Compound  Symmetry  Theory  Formation energy [eV per atom]
cubic RbCl₃  Pa3̄, #205  r2SCAN+rVV10  -1.28
monoclinic SrSe₂C₂N₂  C2/c, #15  r2SCAN+rVV10  -0.43